{"compound": "vapor-phase conversion of TaBr5 to Ta(CH3N(CH3)NH)Br4 by protonolysis with (CH3)2NNH2 (byproduct HBr)", "method": "transition-state theory with Eckart tunneling on PW6B95-D3(BJ)//ωB97X-D3(BJ)", "remark": "the same calculation in ωB97M-V missed its lab check on rates; overstated, as the saddle lies below the reactants", "decadic logarithm of the reaction rate constant in cm³ per molecule per second at 100 °C in the high-pressure limit": -15.1, "decadic logarithm of the reaction rate constant in cm³ per molecule per second at 200 °C in the high-pressure limit": -15.2, "decadic logarithm of the reaction rate constant in cm³ per molecule per second at 300 °C in the high-pressure limit": -15.2, "decadic logarithm of the reaction rate constant in cm³ per molecule per second at 400 °C in the high-pressure limit": -15.2}